formula	symmetry	functional	cell volume per atom [Å³/atom]
K2YAgBr6	Fm-3m	DFT-PBE	35.7